HfF₄ (100) surface, reaction Hf(OH)3* + F* + H2O(g) → Hf(OH)4* + HF(g) at a top Hf atom (originally bonded to 6 F), 1.52 nm² slab cell by r2SCAN+rVV10 (remark: not checked against measurements) -> reaction energy of the ligand's uptake 0.41 eV
fluorinated (1̄11) surface of monoclinic HfO₂ with 18.3 F atoms per nm², reaction Hf* + F* + HNMe2(g) → Hf(NMe2)* + HF(g) at a top Hf atom (originally bonded to 6 F; already out on the surface, 6.3 Å from its lattice site), rebuilt surface structure, A_cell = 1.31 nm² by rev-vdW-DF2//r2SCAN+rVV10 (remark: not checked against measurements; includes a rearrangement of the surface; the surface has many rebuilt forms, and lower ones may exist; the surface is metastable, as it has a lower form) -> reaction energy of the ligand's uptake 0.90 eV